r²SCAN+rVV10 predicts that tin (100) on top of thorium dioxide (110) has an equilibrium interface separation deq of 2.75 Å.